* orthorhombic Ba3CS (Pnma): r2SCAN atomic volume 32 Å³/atom
* triclinic V4MnNiIrSn (P1): r2SCAN theoretical band gap 0.0 eV
* triclinic CaCoCrVSe6 (P1): r2SCAN atomic volume 21 Å³/atom
* hexagonal BaCa2O3 (P63/mmc): r2SCAN atomic volume 16 Å³/atom
* Sr2RuIO6 (P-1): r2SCAN atomic volume 16 Å³/atom
* tetragonal Zr5BN4 (I4/m): r2SCAN formation energy from the elements -1.7 eV per atom
* orthorhombic Pb3S (Pbcm): r2SCAN+rVV10 atomic volume 29 Å³/atom
* monoclinic MgPdCu (P21/m): r2SCAN atomic volume 14 Å³/atom
* monoclinic Bi2IrVTe6 (C2/m): r2SCAN+rVV10 theoretical band gap 0.0 eV
* monoclinic MgFeGa (C2/m): r2SCAN formation energy from the elements -0.1 eV per atom
* monoclinic cesium diuranate (C2/m): r2SCAN+U theoretical band gap 2.2 eV
* orthorhombic MgRu2Te5 (Cmc21): r2SCAN+rVV10 atomic volume 24 Å³/atom
* rhombohedral Sn4SeS3 (R3): r2SCAN+rVV10 formation energy from the elements -0.5 eV per atom
* monoclinic NaCu2ScF8 (C2/m): r2SCAN+U theoretical min. direct gap 2.83 eV
* trigonal Gd3O4 (P-31m): r2SCAN theoretical min. direct gap 1.43 eV
* tetragonal Ba3LaCuAs4 (P4/mmm): r2SCAN atomic volume 33 Å³/atom